| compound | symmetry | case | theory | N(E) within ~0.2 eV of EF [states/eV per atom] | spin polarisation in the vicinity of the Fermi level [%] | maximum site-projected spin moment [μ_B] |
|---|---|---|---|---|---|---|
| FeCl2 | R-3m | sheet, 2 layers | DFT-LDA | 0.933 | -100 | 3.375 |